DFT results

Task: estimate the HSE06 on r2SCAN geometries result for an O atom (bonded to 1 In, 2 Ga and 1 Zn; 3.08 Å from the defect) at interstitial H (charge -1; as H on metal; nearest metals Ga at 1.6 Å, Zn at 3.0 Å, In at 3.0 Å, Zn at 3.1 Å and Ga at 3.2 Å) in a-InGaZnO4 cooled at a rate of 270 × 10¹² K/s (remark: such values missed their lab check; a learned potential made the glass; usually not the lowest form at this charge; includes a lasting rearrangement of the glass).
Answer: quadrupole coupling C_Q of ¹⁷O -3.79 MHz